Task: estimate the r²SCAN+rVV10 result for a free-standing (011) film of 10 cation layers cut from polar orthorhombic (Pca21) ZrO2 (polar axis c, bare, faces named by its polarization as cut) (remark: not checked against measurements; the film left that phase as it relaxed, and what it became depends on the search).
Answer: average cation Bader charge in cation layer 1 (counted from the positive polar surface) 2.62 e, average cation Bader charge in cation layer 2 (counted from the positive polar surface) 2.64 e, average cation Bader charge in cation layer 3 (counted from the positive polar surface) 2.66 e, average cation Bader charge in cation layer 4 (counted from the positive polar surface) 2.67 e, average cation Bader charge in cation layer 5 (counted from the positive polar surface) 2.67 e and average cation Bader charge in cation layer 6 (counted from the positive polar surface) 2.67 e

Q: What does r²SCAN+rVV10 give for a free-standing (101) film of 8 cation layers cut from monoclinic (P21/c) Hf0.5Zr0.5O2 (Hf and Zr in alternate planes, bare) (remark: not checked against measurements)?
A: The mean QTAIM charge of the cations in cation plane 1 from the surface (top and bottom averaged) is 2.55 e, the mean QTAIM charge of the cations in cation plane 2 from the surface (top and bottom averaged) is 2.65 e, the mean QTAIM charge of the cations in cation plane 3 from the surface (top and bottom averaged) is 2.66 e and the mean QTAIM charge of the cations in cation plane 4 from the surface (top and bottom averaged) is 2.66 e.